formula, symmetry, case, method, remark, result
alpha-Al2O3, R-3c, "Ge on Al's site next to Mg on Al's site, charge +1, spin 1/2, about C1 symmetry, nucleus: Al with 6 O at 1.83 to 2.01 Å, 1.85 Å from the atom with the most spin", PBEsol on HSE06 geometries, "HSE06, which gave the structure, may spread the hole too far", ²⁷Al quadrupolar coupling constant 3.18 MHz; Voronoi spin population of the atom -0.004 electrons
wurtzite AlN, P63mc, "W on Al's site, charge 0, spin 3/2, about Cs symmetry, nucleus: Al with 4 N at 1.86 to 1.90 Å, 3.31 Å from the atom with the most spin, mean of 2 alike", HSE, the ground state is unsure, ²⁷Al quadrupolar coupling constant 2.35 MHz; EFG asymmetry (V_xx − V_yy)/V_zz 0.60; Voronoi spin population of the atom 0.013 electrons; atomic s spin population ρ_s (PAW sphere) 0.002 electrons; p-orbital spin population in the atom's PAW sphere 0.003 electrons; d contribution to the site's PAW-sphere spin magnetisation 0.003 electrons